Simulation summary

Q: What does r2SCAN ΔSCF on r2SCAN+rVV10 geometries give for a C atom (in C4H10AlO3; bonded to 3 H and C) of the adsorbed product of the step O-AlEt2* + O3 → O-AlEt(CH2CH2-OOOH)* (earlier: AlEt3 monomer binds at O-H and loses Et as C2H6) on SiO₂(101) (α-cristobalite, single SiOH: 4.9 nm⁻²) (θ = 0.61 nm⁻²) (remark: its lab check passed, but had no case like this; the product may have lower forms)?
A: The C 1s binding energy (referenced to the vacuum level of the adsorbate-free surface, calibrated to one measured line) is 290.04 eV.

Q: What does HSE06 ΔSCF on r2SCAN+rVV10 geometries give for a C atom (in C2H6HfN; bonded to 3 H and N; one of 2 alike) of the adsorbed product of the step O-H* + (O)2Hf(NMe2)2* → (O)3Hf(NMe2)* + HNMe2 (earlier: Hf(NMe2)4 binds at O-H and loses NMe2 as HNMe2, then the grafted group loses NMe2 as HNMe2 to another O-H) on hydroxylated m-HfO₂(001) slab with 7.6 bridge-bonded OH per nm² of surface (θ = 0.95 nm⁻²) (remark: its lab check passed, but had no case like this; the product may have lower forms)?
A: The C 1s binding energy (referenced to the vacuum level of the adsorbate-free surface, calibrated to one measured line) is 290.23 eV.

Q: What does PBEsol ΔSCF on r2SCAN+rVV10 geometries give for a C atom (bonded to 2 H, O and C; one of 4 alike) of intact adsorbed Si(OEt)4 on bare W(110) surface (θ = 0.88 nm⁻²) (remark: its lab check passed, but had no case like this; partly dissociated, with a bond stretched by over 18%; at best metastable, as a reacted form is lower)?
A: The C 1s BE (vs. EF, one-point calibration to experiment) is 286.48 eV.

Q: What does r2SCAN ΔSCF on r2SCAN+rVV10 geometries give for a C atom (bonded to 3 H and C; one of 3 alike) of intact adsorbed SiH3(NiPr2) on clean C54 TiSi₂(001) surface (θ = 0.64 nm⁻²) (remark: its lab check passed, but had no case like this; the thin slab distorts; the surface is metastable, as it has a lower form; a bond of the surface opens; the hole is probably overscreened in this small cell; a charge-transfer final state, so the main line may lie higher)?
A: The C 1s BE (vs. EF, one-point calibration to experiment) is 285.04 eV.